Relaxed structures from a DFT study of these cases:
- TiBr4 adsorbed on a full inhibitor layer of aniline (bound by aniline → C6H6N* + ½ H2; 4.5 per nm²) on bare TiN(100)
- the reaction [C6H6N]* + TiBr4 → Br* + [C6H6N]TiBr3 at a full inhibitor layer of aniline (bound by aniline → C6H6N* + ½ H2; 4.5 per nm²) on bare TiN(100)
- TiBr4 adsorbed on a full inhibitor layer of aniline (bound by aniline → C6H6N* + ½ H2; 4.5 per nm²), less one molecule per cell, on bare TiN(100)
- the reaction TiBr4 → TiBr3* + Br* at a full inhibitor layer of aniline (bound by aniline → C6H6N* + ½ H2; 4.5 per nm²), less one molecule per cell, on bare TiN(100)
- the reaction [C6H5N]H* + TiBr4 → [C6H5N]TiBr3* + HBr at a full inhibitor layer of aniline (bound by aniline → C6H6N* + ½ H2; 4.5 per nm²), less one molecule per cell, on bare TiN(100)

They can include metastable forms and reference structures, such as a clean host or a free molecule. Learned potentials proposed many of the starting structures, and made any amorphous part.

A slab (Br3C42H41N87Ti81), relaxed in r2SCAN+rVV10 with the first 80 atoms held:
254
Lattice="13.3585 0 0 0 13.3585 0 0 0 30" pbc="T T F"
N 0 0 6
N 6.679 0 6
Ti 4.676 0.668 6
Ti 11.355 0.668 6
N 2.672 1.336 6
N 9.351 1.336 6
Ti 0.668 2.004 6
Ti 7.347 2.004 6
N 5.343 2.672 6
N 12.023 2.672 6
Ti 3.34 3.34 6
Ti 10.019 3.34 6
N 1.336 4.008 6
N 8.015 4.008 6
Ti 6.011 4.676 6
Ti 12.691 4.676 6
N 4.008 5.343 6
N 10.687 5.343 6
Ti 2.004 6.011 6
Ti 8.683 6.011 6
N 0 6.679 6
N 6.679 6.679 6
Ti 4.676 7.347 6
Ti 11.355 7.347 6
N 2.672 8.015 6
N 9.351 8.015 6
Ti 0.668 8.683 6
Ti 7.347 8.683 6
N 5.343 9.351 6
N 12.023 9.351 6
Ti 3.34 10.019 6
Ti 10.019 10.019 6
N 1.336 10.687 6
N 8.015 10.687 6
Ti 6.011 11.355 6
Ti 12.691 11.355 6
N 4.008 12.023 6
N 10.687 12.023 6
Ti 2.004 12.691 6
Ti 8.683 12.691 6
Ti 0 0 8.112
Ti 6.679 0 8.112
N 4.676 0.668 8.112
N 11.355 0.668 8.112
Ti 2.672 1.336 8.112
Ti 9.351 1.336 8.112
N 0.668 2.004 8.112
N 7.347 2.004 8.112
Ti 5.343 2.672 8.112
Ti 12.023 2.672 8.112
N 3.34 3.34 8.112
N 10.019 3.34 8.112
Ti 1.336 4.008 8.112
Ti 8.015 4.008 8.112
N 6.011 4.676 8.112
N 12.691 4.676 8.112
Ti 4.008 5.343 8.112
Ti 10.687 5.343 8.112
N 2.004 6.011 8.112
N 8.683 6.011 8.112
Ti 0 6.679 8.112
Ti 6.679 6.679 8.112
N 4.676 7.347 8.112
N 11.355 7.347 8.112
Ti 2.672 8.015 8.112
Ti 9.351 8.015 8.112
N 0.668 8.683 8.112
N 7.347 8.683 8.112
Ti 5.343 9.351 8.112
Ti 12.023 9.351 8.112
N 3.34 10.019 8.112
N 10.019 10.019 8.112
Ti 1.336 10.687 8.112
Ti 8.015 10.687 8.112
N 6.011 11.355 8.112
N 12.691 11.355 8.112
Ti 4.008 12.023 8.112
Ti 10.687 12.023 8.112
N 2.004 12.691 8.112
N 8.683 12.691 8.112
N 13.355 0.002 10.24
Ti 4.703 0.658 10.23
Ti 11.365 0.663 10.23
N 9.351 1.33 10.241
Ti 0.667 2.02 10.219
Ti 7.343 1.994 10.224
N 5.338 2.678 10.246
N 12.011 2.675 10.242
Ti 3.327 3.368 10.221
Ti 9.993 3.357 10.244
N 1.336 4.017 10.242
Ti 6.044 4.692 10.239
Ti 12.71 4.674 10.217
N 10.68 5.343 10.244
Ti 8.643 5.999 10.215
N 0.005 6.685 10.247
Ti 4.687 7.315 10.236
Ti 11.376 7.328 10.222
N 9.355 8.01 10.242
Ti 0.699 8.683 10.226
Ti 7.342 8.685 10.218
N 5.335 9.356 10.247
N 12.021 9.35 10.232
Ti 3.302 10.011 10.24
Ti 9.986 10.042 10.201
Ti 12.736 11.345 10.215
Ti 6.053 11.371 10.219
N 10.688 12.024 10.24
Ti 1.979 12.674 10.226
Ti 8.633 12.68 10.222
N 6.672 0.003 10.253
N 2.678 1.332 10.25
N 8.016 3.997 10.256
N 4.011 5.343 10.265
N 6.679 6.688 10.255
N 2.687 8.006 10.271
N 1.341 10.683 10.262
N 8.015 10.682 10.254
N 4.009 12.017 10.251
Ti 1.998 6.023 10.375
Ti 9.342 1.331 12.228
Ti 5.34 2.645 12.233
Ti 10.669 5.351 12.247
Ti 9.367 8.028 12.226
Ti 5.357 9.355 12.224
Ti 12.015 9.351 12.2
Ti 3.997 12.029 12.235
Ti 10.698 12.018 12.228
Ti 13.352 0 12.295
N 11.331 0.657 12.333
Ti 2.643 1.349 12.255
N 0.656 1.984 12.258
N 7.34 1.976 12.287
Ti 12.032 2.651 12.273
N 3.341 3.313 12.302
N 6.04 4.664 12.298
N 12.651 4.685 12.292
N 8.7 6.012 12.311
N 4.716 7.356 12.325
N 11.329 7.362 12.336
N 0.662 8.693 12.29
N 7.354 8.706 12.296
N 10.057 10.018 12.303
N 6.003 11.341 12.326
N 12.667 11.348 12.327
N 2.01 12.687 12.337
N 8.691 12.688 12.337
N 4.667 0.666 12.373
N 10.009 3.334 12.386
Ti 1.33 4.026 12.388
Ti 4.064 5.317 12.371
Ti 13.307 6.695 12.392
Ti 2.696 8.041 12.392
N 3.352 10.048 12.357
Ti 8.001 3.975 12.538
N 2.01 6.013 12.53
Ti 6.721 6.729 12.545
Ti 8.063 10.692 12.5
Ti 6.652 0.005 12.589
Ti 1.33 10.696 12.562
N 1.149 4.13 14.438
N 7.658 3.86 14.483
H 11.237 5.234 14.544
N 6.964 6.809 14.485
N 0.007 6.927 14.494
N 8.265 10.51 14.456
N 0.982 10.653 14.516
N 6.724 13.267 14.529
H 6.71 4.201 14.641
H 0.461 7.833 14.629
H 5.716 9.185 14.555
H 13.345 10.462 14.615
H 9.98 12.586 14.638
Ti 1.806 5.798 14.682
H 7.375 12.502 14.721
H 4.778 1.707 14.826
H 9.994 2.678 14.839
C 0.744 2.916 14.829
H 7.532 6.005 14.752
H 7.632 9.77 14.756
C 13.271 0.249 14.931
C 12.722 2.61 14.916
C 1.273 0.576 15.049
H 11.278 1.04 15.001
C 12.331 1.284 14.954
C 1.691 1.887 15.014
H 12.014 3.424 15.006
Br 4.27 4.905 14.954
Br 2.923 8.136 14.973
H 12.948 12.582 15.036
H 2.734 2.166 15.097
H 3.516 11.242 15.132
H 2.004 13.152 15.175
C 11.236 5.998 15.325
C 12.31 6.884 15.421
C 5.97 8.766 15.527
C 9.071 10.832 15.522
C 9.947 11.936 15.514
C 6.591 7.513 15.603
C 6.195 0.361 15.718
C 8.147 3.353 15.669
C 5.158 1.306 15.762
C 9.416 2.763 15.753
C 1.482 10.932 15.767
C 2.824 11.29 15.971
H 9.42 5.289 16.207
C 10.234 5.995 16.289
C 12.357 7.752 16.518
H 5.244 10.487 16.545
H 13.223 8.396 16.632
H 8.347 9.206 16.733
C 5.671 9.504 16.658
C 8.976 10.086 16.716
H 12.938 10.684 16.746
C 10.633 12.297 16.67
H 11.284 13.157 16.666
H 6.414 3.923 16.809
C 7.411 3.501 16.86
C 6.841 7.01 16.896
C 0.621 10.961 16.881
H 7.5 12.512 16.941
C 6.685 13.228 16.946
C 4.622 1.727 16.97
H 10.956 2.012 17.041
C 9.95 2.406 16.983
H 3.831 2.469 16.98
H 7.307 6.036 16.993
Br 1.549 5.596 17.138
C 3.252 11.745 17.208
H 4.272 12.085 17.331
C 10.297 6.856 17.375
C 11.373 7.728 17.488
C 5.917 8.989 17.923
C 9.642 10.474 17.86
C 10.476 11.588 17.852
C 6.493 7.725 18.028
C 6.149 0.3 18.147
C 7.947 3.13 18.079
H 9.519 6.836 18.127
C 1.066 11.384 18.121
C 5.107 1.224 18.172
C 9.227 2.59 18.155
H 11.459 8.388 18.343
C 2.382 11.798 18.292
H 10.996 11.903 18.748
H 5.662 9.563 18.805
H 9.509 9.895 18.768
H 7.357 3.264 18.979
H 6.684 7.294 19.005
H 0.373 11.405 18.955
H 4.685 1.558 19.112
H 9.658 2.319 19.111
H 6.553 13.268 19.075
H 2.73 12.161 19.251
